Calculated properties

Mg3H4O5 (space group P-3m1), neutral oxygen-site vacancy (V_O) (site 2 of 3), 48-atom simulation cell; PBE+D3(BJ); mean outward relaxation of the nearest neighbours around the defect: -0.934 Å; maximum atomic displacement in the host lattice: 0.934 Å
WMo3SeTe7 (space group P3m1), neutral tellurium-site vacancy (V_Te) (site 1 of 7), 36-atom simulation cell; rVV10; mean outward relaxation of the nearest neighbours around the defect: 0.480 Å; maximum atomic displacement in the host lattice: 1.799 Å
LiO (space group P-62m), neutral lithium-site vacancy (V_Li) (site 2 of 2), 36-atom simulation cell; PBEsol; mean outward relaxation of the nearest neighbours around the defect: 0.093 Å; maximum atomic displacement in the host lattice: 0.145 Å
Zr3Ti4N7 (space group C2/m), neutral nitrogen-site vacancy (V_N) (site 4 of 4), 42-atom simulation cell; PBEsol; mean outward relaxation of the nearest neighbours around the defect: 0.055 Å; maximum atomic displacement in the host lattice: 0.103 Å
ScBi2SbTe6 (space group Cm), neutral Te vacancy (site 2 of 6), 30-atom cell; PBE+D3(BJ); mean outward relaxation of the nearest neighbours around the defect: -0.153 Å; maximum atomic displacement in the host lattice: 0.346 Å
Mg2SSe (space group R3m), neutral magnesium-site vacancy (V_Mg) (next to 1 S and 3 Se), 32-atom simulation cell; r²SCAN; mean outward relaxation of the nearest neighbours around the defect: 0.168 Å; maximum atomic displacement in the host lattice: 0.268 Å
TiNbAl6 (space group C2/m), neutral aluminum-site vacancy (V_Al) (next to 8 Al, 2 Nb and 2 Ti), 24-atom simulation cell; PBE; mean outward relaxation of the nearest neighbours around the defect: -0.017 Å; maximum atomic displacement in the host lattice: 0.076 Å
RuGa3 (space group P42/mnm), neutral gallium-site vacancy (V_Ga) (2-fold site), 32-atom simulation cell; LDA; mean outward relaxation of the nearest neighbours around the defect: 0.064 Å; maximum atomic displacement in the host lattice: 0.117 Å
Cd3ZnS2Se2 (space group P3m1), neutral zinc-on-cadmium antisite (Zn_Cd) (next to 1 S and 3 Se), 32-atom simulation cell; PBE; mean outward relaxation of the nearest neighbours around the defect: -0.149 Å; maximum atomic displacement in the host lattice: 0.185 Å
ZrRe2 (space group P63/mmc), neutral Zr vacancy, 36-atom cell; PBE; mean outward relaxation of the nearest neighbours around the defect: -0.042 Å; maximum atomic displacement in the host lattice: 0.179 Å
Cu2In2S3Se (space group C2), neutral Se-on-S antisite (site 1 of 2), 32-atom cell; PBEsol; mean outward relaxation of the nearest neighbours around the defect: 0.105 Å; maximum atomic displacement in the host lattice: 0.164 Å
Ti3Sn (space group Pm-3m), neutral titanium-site vacancy (V_Ti), 32-atom simulation cell; PBEsol; mean outward relaxation of the nearest neighbours around the defect: -0.010 Å; maximum atomic displacement in the host lattice: 0.026 Å
rhombohedral LaGaO3, neutral lanthanum-site vacancy (V_La), 30-atom simulation cell; PBEsol; mean outward relaxation of the nearest neighbours around the defect: 0.193 Å; maximum atomic displacement in the host lattice: 0.193 Å
MoVS4 (space group P-3m1), neutral sulfur-site vacancy (v_S) (site 4 of 4), 48-atom simulation cell; PBE+D3(BJ); mean outward relaxation of the nearest neighbours around the defect: -0.020 Å; maximum atomic displacement in the host lattice: 0.037 Å
GaAl5N6 (space group Cm), neutral Al vacancy (site 5 of 5), 36-atom cell; LDA; mean outward relaxation of the nearest neighbours around the defect: 0.196 Å; maximum atomic displacement in the host lattice: 0.214 Å
WMoSeTe3 (space group P3m1), neutral selenium-on-tungsten antisite (Se_W), 24-atom simulation cell; rev-vdW-DF2; mean outward relaxation of the nearest neighbours around the defect: 0.217 Å; maximum atomic displacement in the host lattice: 0.637 Å
Al4TeSe2S (space group P3m1), neutral tellurium-site vacancy (V_Te), 32-atom simulation cell; PBE+D3(BJ); mean outward relaxation of the nearest neighbours around the defect: -0.354 Å; maximum atomic displacement in the host lattice: 0.385 Å
Mo2S3Se (space group P3m1), neutral molybdenum-site vacancy (V_Mo) (next to 6 S), 24-atom simulation cell; PBE+D3(BJ); mean outward relaxation of the nearest neighbours around the defect: -0.002 Å; maximum atomic displacement in the host lattice: 0.038 Å
In3GaN4 (space group Pm), neutral gallium-site vacancy (V_Ga), 32-atom simulation cell; PBE; mean outward relaxation of the nearest neighbours around the defect: 0.374 Å; maximum atomic displacement in the host lattice: 0.446 Å
CuCoTiO4 (space group Imma), neutral cobalt-on-titanium antisite (Co_Ti), 28-atom simulation cell; PBEsol; mean outward relaxation of the nearest neighbours around the defect: -0.052 Å; maximum atomic displacement in the host lattice: 0.099 Å
BNbO4 (space group I41/amd), neutral O vacancy, 36-atom cell; LDA; mean outward relaxation of the nearest neighbours around the defect: 0.145 Å; maximum atomic displacement in the host lattice: 0.148 Å
CaZnBiF (space group P4/nmm), neutral calcium-on-zinc antisite (Ca_Zn), 32-atom simulation cell; r²SCAN; mean outward relaxation of the nearest neighbours around the defect: 0.110 Å; maximum atomic displacement in the host lattice: 0.147 Å
Cu3Zn (space group P-6m2), neutral copper-site vacancy (V_Cu) (next to 9 Cu and 3 Zn), 36-atom simulation cell; PBE; mean outward relaxation of the nearest neighbours around the defect: -0.023 Å; maximum atomic displacement in the host lattice: 0.033 Å
HfTiO4 (space group Pc), neutral oxygen-site vacancy (V_O) (next to 2 Hf and 2 Ti), 24-atom simulation cell; r²SCAN (remark: doubtful: a label or description may not fit the structure that was computed); mean outward relaxation of the nearest neighbours around the defect: 0.023 Å; maximum atomic displacement in the host lattice: 0.501 Å